Simulation summary

| formula | space group | case | functional | remark | result | measured |
|---|---|---|---|---|---|---|
| CoMnZrGe | F-43m | under biaxial strain of +1.5% in the (001) plane | PBEsol | without LO-TO splitting | maximum zone-center phonon frequency (no LO-TO splitting) 248 cm-1 | - |
| LiIrSe2 | P-3m1 | - | PBEsol on HSE06 bands+SOC | - | directionally averaged hole mobility at 300 K 80.52 cm²/Vs; mobility of holes parallel to the basal plane at T = 300 K 92.39 cm²/Vs; hole drift mobility μ<sub>p</sub> (∥ c, T = 300 K) 56.79 cm²/Vs | - |
| thallium indium diselenide | R3m | - | HSE06 | - | computed lowest direct band-gap energy E<sub>dir</sub> 1.175 eV | TlInSe2 (TlSe type, I4/mcm): smallest direct gap 1.36 eV (single crystal, forbidden direct transition, extrapolated to zero pressure, optical absorption) |
| Ir<sub>3</sub>Co<sub>2</sub>Ti<sub>3</sub> | P-62m | -1.2% axial strain in the [0001] direction | r2SCAN+SOC | - | density of states N(E) averaged over approximately E<sub>F</sub> ± 0.2 eV 0.923 states/eV per atom; E<sub>strain</sub> 1.617 meV per atom; uniaxial stress (tension positive) -3.022 GPa | - |